Calculated properties

r2SCAN predicts that TiSi2GeO8 (space group P-1) (at 4 GPa) (remark: doubtful) has a conduction-band effective mass of 2.28 m₀.